trigonal SnSi2Ge3 in P3m1
functional: PBEsol
heat of formation: 0.1 eV/atom

cubic PdTe2 in Pa-3
functional: PBEsol
heat of formation: -0.3 eV/atom
observed: PdTe2 (P-3m1): formation enthalpy = -75.75 kJ/mol (298.15 K, solution calorimetry)

InGaAl2O6 in Cm
functional: PBEsol+D3(BJ)
remark: doubtful: it includes the strain energy of another functional's geometry
heat of formation: -2.3 eV/atom

monoclinic Cd3HgSTeSe2 in Cm
functional: PET-OMat-S+D3(BJ) (machine-learned potential)
heat of formation: -0.4 eV/atom

BaCdPbO4 in I4mm
functional: PBE
heat of formation: -1.3 eV/atom

orthorhombic Ba2InBi in Amm2
functional: PBE
heat of formation: -0.7 eV/atom

orthorhombic MnCoPd2 in Pmmm
functional: MACE-MPA-0 (machine-learned potential)
heat of formation: -0.1 eV/atom

tetragonal TiBrCl in P4/nmm
functional: PBE
heat of formation: -1.0 eV/atom

tetragonal LiCoAs in P4/nmm
functional: PBE
heat of formation: -0.5 eV/atom

rhombohedral HgZnSeTe in R3m
functional: PET-MAD-S 1.6 (machine-learned potential)
heat of formation: -0.5 eV/atom

orthorhombic AgCu2Sn in Pmn21
functional: PBE
remark: doubtful: it includes the strain energy of another functional's geometry
heat of formation: 0.1 eV/atom

triclinic Sn3SiS4Se4 in P1
functional: MACE-MPA-0 (machine-learned potential)
heat of formation: -0.4 eV/atom

hexagonal Pd6SiGe2 in P-6
functional: PBEsol
heat of formation: -0.6 eV/atom

PbGe3TeSe3 in Cm
functional: PBE
heat of formation: -0.2 eV/atom

hexagonal BaMg4Y in P-6m2
functional: PBEsol
heat of formation: 0.0 eV/atom

monoclinic TaVN2 in Cm
functional: MACE-MPA-0 (machine-learned potential)
heat of formation: -0.9 eV/atom